## β-Si$_{3}$N$_{4}$, nearest-neighbor B$_{Si}$–H$_{i}$ pair, charge -1, spin 1/2, about C1 symmetry, nucleus: Si with 4 N at 1.73 to 1.74 Å, 2.79 Å from the atom with the most spin
HSE06 results
remark: this charge is never the stable one
spin density integrated over the atom's Voronoi cell: -0.001 electrons
p-projected spin magnetization within the atom's PAW sphere: -0.001 electrons

## 5-coordinate surface site on α-AlF$_{3}$(01$\bar{1}$2), reaction Al(acac)2* + F* + Hacac(g) → Al(acac)3* + HF(g) at a top Al atom (originally bonded to 5 F), 1.92 nm² surface cell
RPBE//r²SCAN+rVV10 results
remark: not checked against measurements; a state may be metastable
ΔE of ligand uptake: 1.59 eV

## solid Ga(C4H11N)(Me)Cl2 (C4H11N has SMILES CC(C)(C)N), molecular crystal, space group P212121, 4 formula units per primitive cell, hypothetical packing copied from the Al analogue
rev-vdW-DF2 results
D$_{calc}$: 1.600 g/cm^3
shortest unit-cell edge: 6.190 angstrom
second largest of the lattice parameters a, b and c: 10.145 angstrom
longest lattice parameter: 15.122 angstrom
lowest zone-centre optical phonon wavenumber: 23 cm^-1

## amorphous HfO$_{2}$ with 6.7 OH/nm², reaction C4H4N* + H* → pyrrole at a full inhibitor layer of pyrrole (bound by pyrrole + OH* → C4H4N* + H2O; 3.3 per nm²), 1.19 nm² supercell
transition-state theory on r²SCAN+rVV10 results
remark: this method missed its lab check on layers' densities and losses; one patch of a glass that a learned potential made
Arrhenius activation energy E$_{a}$,f of the forward step, T = 250 °C: 0.49 eV
base-10 logarithm of the forward frequency factor in s⁻¹ at 250 °C: 12.9
lg(k$_{forward}$/s⁻¹) at 250 °C: 8.2
log10 of the back-reaction rate constant in s⁻¹ at 250 °C: 11.0
Arrhenius activation energy for product desorption into the gas phase at 250 °C: 0.67 eV
log10(ν$_{des}$ / s⁻¹) of the gaseous product at 250 °C: 16.8

## oxygen vacancy in amorphous In–Ga–Zn–O (In:Ga:Zn = 1:3:6), mean of the values at the individual sites
r²SCAN + transition-state theory results
remark: a learned potential made the glass; not checked against measurements
log10 k$_{hop}$(100 °C) in s⁻¹, minimum-E$_{m}$ vacancy jump, vacancy charge +2: 3.9
log10 k$_{hop}$(250 °C) in s⁻¹, minimum-E$_{m}$ vacancy jump, vacancy charge +2: 6.6
log10 k$_{hop}$(400 °C) in s⁻¹, minimum-E$_{m}$ vacancy jump, vacancy charge +2: 8.0

## tetragonal perovskite BaTiO$_{3}$, Ru$_{Ti}$
r2SCAN results
remark: the perfect host is probably unstable at 0 K
ruthenium Bader net charge at a total defect charge of -2: 1.35 e

## one Cu atom on free-standing monolayer 1T-HfSe2 with one Se vacancy in the upper face, where it lands from above
r²SCAN+rVV10 results
remark: this method missed its lab check
height relative to the layer mid-plane (negative below): 1.47 angstrom

## MoOCl$_{4}$ on a TiN(111) slab whose next N layer is fully exchanged for O, molecular adsorption, coverage 1.08 nm⁻²
r²SCAN+rVV10 results
remark: an idealized termination; a bond of the surface opens
surface distortion energy: 1.84 eV
adsorbate strain energy (distortion/interaction analysis): 0.39 eV
adsorbate-slab interaction energy, excluding deformation energies: -4.17 eV
nonlocal dispersion component of E$_{ads}$: -0.36 eV
ZPE change on adsorption: 0.02 eV
highest-frequency harmonic mode of the adsorbate: 1065 cm^-1

## gas-phase dissociation SnMe3(NCO)⁺ → SnMe3⁺ + NCO
ωB97M-V//ωB97X-D3(BJ) results
remark: not checked against measurements
energy change on dissociation at 0 K: 1.30 eV

## low-density amorphous InGaZnO$_{4}$ (5.53 g/cm³), O atom (neighbours Ga at 1.98 Å (which has 5 O), Zn at 2.03 Å (4 O), Zn at 2.07 Å (4 O), In at 2.17 Å (6 O); 2.48 Å from the defect) at interstitial H (charge 0; as H on metal; nearest metals Zn at 1.7 Å, Zn at 1.7 Å, Ga at 3.0 Å, Zn at 3.3 Å and In at 3.4 Å)
LAK on r²SCAN geometries results
remark: a learned potential made the glass; the structure isn't a minimum in HSE06; this form is never the stable one in HSE06
s-projected atomic spin population (PAW sphere): 0.005 electrons
p-projected spin density integrated over the atomic PAW sphere: 0.095 electrons

## reaction 2 Sc(MeCp)3(g) + Al(N(CH3)2)3(g) → Sc2Al(s) + 6 cyclo[C(CH2)CHCHCHCH](g) + 3/2 C2H2(g) + 3 HCN(g) + 9 H2(g)
RPBE//rev-vdW-DF2 results
remark: this method missed its lab check, putting depositions too far uphill
reaction energy from total electronic energies: 21.07 eV
reaction free energy at 200 °C with each gas at 1 bar: 7.16 eV
reaction free energy at 300 °C with each gas at 1 bar: 4.81 eV
reaction free energy at 400 °C with each gas at 1 bar: 2.44 eV

## monoclinic Ni$_{4}$Au$_{2}$Si$_{7}$ (space group C2/m, monoclinic), r2SCAN-optimized geometry with lattice parameters b < c < a
r²SCAN + Boltzmann transport with a constant mean free path results
remark: this method missed its lab check; so anisotropic that a polycrystal's value can lie far from the mean
295 K Hall concentration (unsigned, from the mean Hall coefficient): 0.793 ×10²² cm⁻³
Hall mobility μ$_{H}$ at 295 K per nanometer of mean free path: 3.18 cm²/Vs